RhPb [P6/mmm], (0001) face
functional: r2SCAN+rVV10
surface energy: 1.2 J/m²